Calculated properties

In2Al3PAs4 (I-4m2), at 4 GPa by r2SCAN → lattice constant a 4.034 Å, lattice constant c 28.53 Å, density 4.587 g/cm³, mean distance to the nearest neighbour 2.439 Å, shortest distance from In to its first shell of neighbours 2.570 Å, longest distance from In to its first shell of neighbours 2.572 Å
Sn2HfSc3C2 (P3m1) by r2SCAN → lattice constant a 3.363 Å, lattice constant c 14.68 Å, density 6.639 g/cm³, mean distance to the nearest neighbour 2.490 Å
Tl2O2ClI (Pmm2) by r²SCAN+D3(BJ) → lattice constant a 3.839 Å, lattice constant b 4.163 Å, lattice constant c 8.858 Å, density 7.075 g/cm³, mean distance to the nearest neighbour 2.401 Å, mean distance from I to its 2 nearest neighbours 2.907 Å
Al2AsSb (P3m1), biaxial ε∥ = +1%, (0001) plane by r2SCAN → lattice constant a 4.222 Å, lattice constant c 6.874 Å, density 3.923 g/cm³, mean distance to the nearest neighbour 2.531 Å, shortest distance from Al to its first shell of neighbours 2.475 Å, longest distance from Al to its first shell of neighbours 2.677 Å
CuAg2Mg (I4/mmm), biaxial ε∥ = -2.4%, (110) plane by r2SCAN → lattice constant a 4.063 Å, lattice constant c 7.571 Å, density 8.077 g/cm³, mean distance to the nearest neighbour 2.777 Å, shortest distance from Mg to its first shell of neighbours 2.777 Å, longest distance from Mg to its first shell of neighbours 2.943 Å
AlBiF6 (R-3) by HSE06 → lattice constant a 5.535 Å, lattice constant c 14.09 Å, density 4.664 g/cm³, mean distance to the nearest neighbour 1.868 Å, shortest distance from Bi to its first shell of neighbours 2.269 Å, longest distance from Bi to its first shell of neighbours 2.269 Å
In6Zr (Fm-3m) by r2SCAN → lattice constant a 8.906 Å, density 7.336 g/cm³, mean distance to the nearest neighbour 3.149 Å
Al2In4AsSb5 (P3m1) by r2SCAN → lattice constant a 4.496 Å, lattice constant c 22.00 Å, density 5.161 g/cm³, mean distance to the nearest neighbour 2.707 Å